Computed values

In3GeN (space group Pm-3m), at 12 GPa
functional: MS-B86bl
DOS within ~0.2 eV of E_F: 0.200 states/eV per atom

orthorhombic Sc3RhNi2Ge3 (space group Amm2)
functional: AM05
calculated band gap: 0.00 eV

orthorhombic GdAu3Pb6 (space group Cmcm)
functional: PBE+U
largest local magnetic moment (spin contribution): 7.100 μB

tetragonal Ir2Co4PtGeSi4 (space group I4mm)
functional: r²SCAN
calculated band gap: 0.00 eV

trigonal In3Y4BN8 (space group P3m1)
functional: r²SCAN
m_h* (harmonic average over directions): 4.170 m₀

cubic MnAl (space group Pm-3m)
functional: WC
atomic volume: 12.4 Å3/atom

tetragonal YCu2Ni2In (space group P-4m2)
functional: r²SCAN
calculated band gap: 0.00 eV

orthorhombic HfCoGe (space group Pnma), +1.5% [010] uniaxial strain
functional: r²SCAN
atomic volume: 15.0 Å3/atom